Relaxed structures from a DFT study of these cases:
- interstitial N in Mo3Al (Pm-3n)
- off-center N on Al's site in Mo3Al (Pm-3n)
- off-center N on Mo's site in Mo3Al (Pm-3n)

They can include metastable forms and reference structures, such as a clean host or a free molecule. Learned potentials proposed many of the starting structures, and made any amorphous part.

A periodic cell (Al54Mo162N), relaxed in r2SCAN:
217
Lattice="14.8408 0 0 0 14.8408 0 0 0 14.8408" pbc="T T T"
Mo 2.473 1.236 0.001
Mo 7.419 1.237 -0.001
Mo 12.366 1.234 0.006
Mo 2.474 3.708 0.006
Mo 7.418 3.71 0.001
Mo 12.364 3.706 0.011
Al -0.001 4.942 0.023
Al 4.945 4.948 0
Al 9.89 4.944 0.011
Mo 2.473 6.183 -0.001
Mo 7.417 6.184 0
Mo 12.363 6.18 0.018
Mo 12.364 8.656 0.01
Al -0.001 9.895 -0.001
Al 9.891 9.893 0
Mo 12.365 11.129 0.002
Mo 12.366 13.602 -0.001
Al 9.893 14.839 0
Mo -0.001 2.473 1.243
Mo 4.947 2.475 1.235
Mo 9.894 2.472 1.241
Mo -0.001 7.423 1.25
Mo 4.953 7.424 1.228
Mo 9.895 7.421 1.243
Mo 0 12.371 1.227
Mo 4.952 12.37 1.224
Mo 9.896 12.367 1.234
Al 2.48 12.377 2.449
Mo 1.239 0.009 2.466
Mo 3.714 0.008 2.467
Mo 6.187 0.005 2.468
Mo 8.659 0.003 2.472
Mo 11.132 0.003 2.472
Mo 13.604 0.006 2.469
Al 2.475 2.481 2.474
Al 7.422 2.476 2.473
Al 12.368 2.478 2.479
Mo 6.186 4.949 2.473
Mo 8.659 4.948 2.478
Mo 1.24 4.955 2.488
Mo 3.715 4.951 2.473
Mo 11.133 4.951 2.484
Mo 13.608 4.953 2.493
Al 2.48 7.425 2.456
Al 7.427 7.422 2.471
Al 12.374 7.425 2.486
Mo 1.243 9.902 2.46
Mo 3.717 9.901 2.457
Mo 6.191 9.897 2.457
Mo 8.662 9.896 2.471
Mo 11.134 9.895 2.473
Mo 13.607 9.899 2.473
Al 7.426 12.371 2.467
Al 12.369 12.371 2.47
Mo 0.001 2.486 3.715
Mo 4.951 2.48 3.708
Mo 9.894 2.476 3.713
Mo 0.016 7.429 3.725
Mo 4.956 7.425 3.698
Mo 9.902 7.421 3.714
Mo 0.005 12.388 3.692
Mo 4.96 12.385 3.695
Mo 9.898 12.369 3.707
Al 0.002 0.021 4.939
Al 4.955 0.012 4.941
Al 9.897 0 4.945
Mo 7.426 1.241 4.946
Mo 12.365 1.241 4.948
Mo 2.477 1.251 4.943
Mo 2.474 3.719 4.949
Mo 7.424 3.713 4.946
Al 4.951 4.952 4.948
Mo 2.486 6.194 4.931
Mo 7.429 6.185 4.945
Mo 2.512 8.681 4.896
Mo 7.433 8.661 4.942
Al 0.011 9.922 4.918
Al 4.973 9.912 4.918
Al 9.904 9.895 4.945
Mo 7.436 11.138 4.939
Mo 12.375 11.138 4.946
Mo 2.497 11.165 4.913
Mo 2.482 13.629 4.923
Mo 7.428 13.61 4.94
Mo 12.37 13.61 4.943
Mo 12.371 3.713 4.952
Al 9.898 4.949 4.953
Al 0.005 4.972 4.975
Mo 12.379 6.184 4.958
Mo 12.378 8.66 4.951
Mo 4.952 2.478 6.181
Mo 9.893 2.473 6.186
Mo 14.836 2.477 6.186
Mo 4.984 7.436 6.165
Mo 9.903 7.422 6.186
Mo 0.028 7.472 6.215
Mo 4.967 12.384 6.167
Mo 9.903 12.367 6.182
Mo 14.837 12.407 6.159
Al 2.603 7.329 7.338
Mo 1.298 10.109 7.318
Mo 1.233 0.02 7.415
Mo 3.723 0.025 7.415
Mo 6.192 0.005 7.418
Mo 8.661 0.004 7.418
Mo 11.129 -0.001 7.419
Mo 13.599 0.003 7.418
Al 2.474 2.466 7.421
Al 7.421 2.475 7.421
Al 12.362 2.468 7.425
Mo 1.232 4.898 7.438
Mo 3.718 4.918 7.432
Mo 8.653 4.943 7.422
Mo 11.117 4.939 7.434
Mo 13.589 4.932 7.446
Mo 6.186 4.951 7.421
Al 7.435 7.423 7.42
Al 12.347 7.416 7.419
Mo 6.2 9.905 7.409
Mo 8.663 9.898 7.416
Mo 11.136 9.895 7.424
Mo 13.585 9.899 7.4
Mo 3.753 9.961 7.369
Al 7.434 12.374 7.414
Al 12.376 12.369 7.42
Al 2.514 12.463 7.408
N 1.15 8.337 8.014
Mo 4.955 7.419 8.642
Mo 0.007 12.372 8.643
Mo 4.965 12.379 8.649
Mo 4.949 2.473 8.658
Mo 9.889 2.468 8.662
Mo 14.833 2.454 8.661
Mo 9.888 7.418 8.666
Mo 9.899 12.363 8.656
Mo 14.655 7.215 8.795
Mo 2.42 8.612 9.807
Al 4.949 0.001 9.892
Mo 2.473 1.229 9.896
Mo 7.42 1.234 9.895
Mo 12.361 1.223 9.9
Mo 2.478 3.685 9.903
Mo 7.415 3.707 9.896
Mo 12.34 3.687 9.91
Al 4.954 4.944 9.897
Al 9.869 4.938 9.904
Al 14.827 4.855 9.95
Mo 2.478 6.127 9.926
Mo 12.311 6.15 9.934
Mo 7.412 6.184 9.895
Mo 12.352 8.638 9.909
Mo 7.41 8.659 9.892
Al 4.926 9.894 9.877
Al 9.886 9.888 9.896
Al 14.797 9.907 9.921
Mo 2.461 11.132 9.874
Mo 7.417 11.13 9.89
Mo 12.358 11.127 9.895
Mo 2.476 13.604 9.898
Mo 7.42 13.603 9.892
Mo 12.363 13.6 9.896
Al 9.89 14.835 9.894
Al 14.838 14.828 9.89
Mo 14.834 2.439 11.147
Mo 4.945 2.469 11.133
Mo 9.886 2.465 11.138
Mo 4.924 7.426 11.119
Mo 9.873 7.417 11.143
Mo -0.001 12.369 11.126
Mo 4.945 12.364 11.121
Mo 9.893 12.363 11.13
Mo 14.805 7.381 11.2
Mo 3.703 9.89 12.348
Al 2.472 2.465 12.375
Al 7.416 2.471 12.369
Al 12.361 2.462 12.378
Mo 1.228 4.933 12.393
Mo 3.702 4.945 12.368
Mo 6.176 4.945 12.369
Mo 8.646 4.944 12.376
Mo 11.116 4.933 12.387
Mo 13.587 4.933 12.399
Al 2.465 7.422 12.357
Al 7.404 7.419 12.365
Al 12.342 7.411 12.39
Mo 1.229 9.889 12.358
Mo 6.176 9.895 12.356
Mo 8.65 9.891 12.367
Mo 11.121 9.889 12.371
Mo 13.595 9.884 12.378
Al 2.471 12.36 12.357
Al 7.418 12.366 12.364
Al 12.365 12.36 12.368
Mo 1.235 14.832 12.365
Mo 3.709 14.835 12.364
Mo 6.183 14.838 12.365
Mo 8.655 14.838 12.367
Mo 11.127 14.833 12.369
Mo 13.6 14.832 12.369
Mo 4.946 2.474 13.605
Mo 9.888 2.469 13.61
Mo 14.837 2.467 13.615
Mo 4.94 7.419 13.596
Mo 9.881 7.417 13.613
Mo 14.832 7.411 13.635
Mo -0.001 12.363 13.599
Mo 4.945 12.366 13.595
Mo 9.892 12.365 13.603
Al 4.947 0.001 14.836
Mo 2.472 8.656 14.833
Mo 7.417 8.657 14.836
Al 4.944 9.894 14.825
Mo 2.472 11.129 14.822
Mo 7.419 11.131 14.835
Mo 2.474 13.605 14.83
Mo 7.42 13.604 14.836
Al 0 14.839 14.838
